First-principles data

When a free-standing 1.35 nm thick (100) film of Ir (Fm-3m) (7 atomic layers, 300 K, current along [001]) is calculated with PBEsol on rescaled r2SCAN geometries (remark: not checked against measurements), the ballistic conductance per unit width G/W is 30.2 G₀/nm, the ballistic conductance per unit cross-sectional area is 1.74 ×10¹⁵ S/m², the (G<sub>bal</sub>/A)/(G<sub>bal</sub>/A)_bulk is 0.847 and the (σ/τ)/(σ/τ)_bulk at equal constant τ is 0.672.